Computed values

O4 V1 W1 (#60) was studied in MACE-MPA-0 (machine-learned potential) (remark: not the ground state), where its cell volume per atom equals 11 A^3/atom.
Within PBEsol, gold-site palladium (site 1 of 2) in Au3 Bi1 Sr4 (#139) (1 in 15) is found to have a D(E) averaged from about 0.4 eV below to about 0.4 eV above EF of 0.485 states/eV per atom.
Ge2 Si9 Sn1 (#146) was studied in HSE06, where its cell parameter a equals 6.789 angstrom and its c-axis length equals 19.43 angstrom.
Within HSE06, Hg1 Pb5 Te6(010) surface (#12) (6.8 Å film) is found to have a calculated band-gap energy of 0.3 eV.